Computed values

Q: What does r2SCAN+rVV10 give for three-coordinated Si defect (2 × Si, 1 × O neighbors) near the interface of Si(001) with Al2O3 (0.6 Å into the Si from interface 2, the lower (001) face of Si against Al2O3, total charge 0, reaction: Si• + H2O → Si-OH + H) (remark: one path at one site in one model; the released atom ends up bonded, not free; not checked against measurements)?
A: The E_IS relative to neutral DB + H2O(g) is -1.31 eV.

Q: What does HISS give for a Si dangling bond (backed by three O) near the interface of SiO2 on Si(001) (model 3) (3.6 Å into the amorphous SiO2 from interface 2, total charge 0, reaction: Si• + H2O → Si-OH + H) (remark: one path at one site in one model; the released atom ends up bonded, not free; not checked against measurements)?
A: The E_IS relative to neutral DB + H2O(g) is -0.23 eV and the transition-state energy relative to the isolated neutral dangling bond and gas-phase H2O is 0.90 eV.